formula & system & theory & result \\
\hline
gaseous Te(NH2)(NEtMe) & name: amido(ethylmethylamido)tellurium & ωB97M-V//ωB97X-D3(BJ) & Te 5p share of the orbital emptied by vertical ionization 94 %; root-mean-square radius of the orbital emptied by vertical ionization 1.7 Å \\
gaseous Te(NCO)2 & name: bis(isocyanato)tellurium & ωB97M-V//ωB97X-D3(BJ) & Te 5p share of the orbital emptied by vertical ionization 82 %; N 2p share of the orbital emptied by vertical ionization 11 %; root-mean-square radius of the orbital emptied by vertical ionization 1.8 Å \\
gaseous Te(iPr)F & name: fluoro(isopropyl)tellurium & ωB97M-V//ωB97X-D3(BJ) & Te 5p share of the orbital emptied by vertical ionization 90 %; F 2p share of the orbital emptied by vertical ionization 6 %; root-mean-square radius of the orbital emptied by vertical ionization 1.6 Å \\
gaseous Te(SiMe3)Cl & name: chloro(trimethylsilyl)tellurium & ωB97M-V//ωB97X-D3(BJ) & Te 5p share of the orbital emptied by vertical ionization 84 %; Cl 3p share of the orbital emptied by vertical ionization 11 %; root-mean-square radius of the orbital emptied by vertical ionization 1.8 Å \\
gaseous TeH(SiMe3) & name: hydrido(trimethylsilyl)tellurium & ωB97M-V//ωB97X-D3(BJ) & Te 5p share of the orbital emptied by vertical ionization 94 %; root-mean-square radius of the orbital emptied by vertical ionization 1.7 Å \\
gaseous TeH(iPr) & name: hydrido(isopropyl)tellurium & ωB97M-V//ωB97X-D3(BJ) & Te 5p share of the orbital emptied by vertical ionization 97 %; root-mean-square radius of the orbital emptied by vertical ionization 1.6 Å \\
gaseous TeHEt & name: ethylhydridotellurium & ωB97M-V//ωB97X-D3(BJ) & Te 5p share of the orbital emptied by vertical ionization 97 %; root-mean-square radius of the orbital emptied by vertical ionization 1.6 Å \\
gaseous TeMeBr & name: bromo(methyl)tellurium & ωB97M-V//ωB97X-D3(BJ) & Te 5p share of the orbital emptied by vertical ionization 84 %; Br 4p share of the orbital emptied by vertical ionization 14 %; root-mean-square radius of the orbital emptied by vertical ionization 1.8 Å \\